Computed values

When the (001) surface of RuRh5Al6 in Immm (18.9 Å film) is calculated with DFT-LDA, the work function is 5.01 eV.
We ran r2SCAN+SOC on the (010) facet of HfZr4CN4 in Imm2 (4.6 Å film) (remark: doubtful: it includes the strain energy of another functional's geometry) and found that its surface energy is 1.66 J/m2.
We ran LDA+U+SOC on an atomically thin sheet of UO2Br in Cmcm (1 layer) (remark: doubtful) and found that its electron affinity is 5.92 eV.
We ran GGA-PBEsol on PdAu2Cu2Zn2 in C2/m and found that its density of states within about 0.2 eV of the Fermi level is 0.298 states/eV per atom, its shear modulus (Hill average) is 34.42 GPa, its Young's modulus (Hill average) is 96.22 GPa, its Poisson's ratio (Hill average) is 0.398, its longitudinal speed of sound in a polycrystal is 3.989 km/s and its transverse speed of sound in a polycrystal is 1.644 km/s.
We ran GGA-PBEsol on the (100) facet of PbB2Se4 in I422 (14.8 Å film) and found that its electron affinity is 3.89 eV.
We ran PET-OMAD-S (machine-learned potential) on MgZn3Cd2S2Se4 in Cm and found that its transverse speed of sound in a polycrystal is 2.074 km/s and its elastic Debye temperature is 241.6 K.
We ran HSE on the (010) surface of LaCuO3 in Pbcm (12.6 Å film) and found that its calculated band gap is 2.02 eV.
We ran HSE on the (101) facet of scheelite-type YVO4 (9.1 Å film) and found that its mean distance to the nearest neighbour is 1.786 Å, its distance between the film's outermost nuclei is 8.166 Å and its shortest distance between two atoms is 1.659 Å.
When BaAg2Al2 in I4/mmm is calculated with r²SCAN, the lattice constant a is 4.482 Å, the lattice constant c is 11.90 Å, the density is 5.653 g/cm³, the mean distance to the nearest neighbour is 2.826 Å and the shortest distance between two atoms is 2.650 Å.
When Sr substituting for Y (Sr_Y) in CaYIr4 in F-43m (1 in 4) is calculated with r²SCAN, the lattice constant a is 7.555 Å, the mean distance from the doped site to its 16 nearest neighbours is 3.207 Å and the change in volume per atom is 0.945 %.
When the (010) facet of FeCo3Pt in P2_1/m (5.4 Å film) is calculated with r²SCAN, the surface energy is 2.26 J/m2.
When Ga5P2As2Sb in C2 is calculated with HSE, the calculated widest gap near the Fermi level is 1.613 eV and the calculated gap between filled and empty levels is 1.613 eV.
When a neutral O interstitial in KCr3O8 in P-1 (36-atom cell) is calculated with HISS, the calculated widest gap near the Fermi level is 3.430 eV, the calculated gap between filled and empty levels is 3.430 eV, the net spin moment of the cell is 9 μB and the largest spin moment on one atom is 2.552 μB.
When Sn substituting for As (Sn_As) (next to 4 In) in In6GaP4As3 in Cm (1 in 9) is calculated with DFT-LDA (remark: doubtful: it includes the strain energy of another functional's geometry), the substitution energy is 1.38 eV.
We ran DFT-LDA on the (100) facet of MnAu3 in I4/mmm (4.0 Å film) and found that its calculated band gap is 0.00 eV.
We ran PET-MAD-S 1.6 (machine-learned potential) on the (10-10) facet of Ti3Cu4Si2 in P-62m (20.9 Å film) and found that its surface energy is 2.41 J/m2.
We ran r²SCAN on As substituting for Si (As_Si) in Ta2RuSi2 in C2/m (1 in 12) and found that its calculated gap between filled and empty levels is 0.000 eV.
When the (10-10) facet of wurtzite CdSe in P6_3mc (7.5 Å film) is calculated with HSE06@PBE, the calculated band gap is 2.10 eV. As measured, bulk CdSe (P63mc) has a band gap of 1.74 eV (300 K).
We ran r²SCAN on MnIn in P4/mmm and found that its density of states within about 0.4 eV of the Fermi level is 0.594 states/eV per atom, its spin polarisation near the Fermi level is -43.81 % and its largest spin moment on one atom is 3.980 μB.
We ran r²SCAN on Hf2Zr5TaON7 in P1 (far pair) (remark: doubtful: the reference from which the result counts may be unsound) and found that its interaction energy of the pair (negative for attraction) is 0.278 eV.
We ran HSE on the (100) facet of LaTiGe in P4/nmm (8.2 Å film) and found that its net moment is 0.36 μB/atom.
We ran HSE on the (100) facet of Zr6MoRh in I4/mmm (9.3 Å film) (remark: doubtful: it includes the strain energy of another functional's geometry) and found that its surface energy is 1.64 J/m2.
When the (100) facet of MgCd2Hg2S5 in I-4m2 (8.3 Å film) is calculated with GGA-PBEsol, the ionization energy is 5.88 eV.
When W3SiO8 in Immm is calculated with r²SCAN, the density of states within about 0.4 eV of the Fermi level is 0.294 states/eV per atom.
When the (010) facet of Cd2Zn3S4Se in Imm2 (7.9 Å film) is calculated with GGA-PBEsol, the calculated smallest direct gap is 1.560 eV.
We ran GGA-PBEsol on the (110) facet of CsSnS3 in P-1 (7.2 Å film) and found that its ionization energy is 5.09 eV.
When TaFeP in Pnma is calculated with r²SCAN, the volume is 12.5 Å³/atom.
We ran GGA-PBEsol on the (110) facet of CsYHgSe3 in Cmcm (4.1 Å film) and found that its surface energy is 0.47 J/m2.
We ran r2SCAN+D3(BJ) on a neutral O vacancy defect (Vac_O) in NaTlO2 in P6_3/mmc (32-atom cell, from the pure elements) and found that its defect formation energy is 2.65 eV.
We ran r²SCAN on the (110) facet of PtCu in Pmc2_1 (4.5 Å film) (remark: doubtful) and found that its density of states within about 0.2 eV of the Fermi level is 0.715 states/eV per atom.
When the (110) facet of InGaNAs in Pmc2_1 (13.2 Å film) is calculated with HSE, the electron affinity is 4.45 eV.
We ran HSE on Pt substituting for Pd (Pt_Pd) in Sr2PdAuIn4 in Amm2 (1 in 4) and found that its substitution energy is -0.25 eV.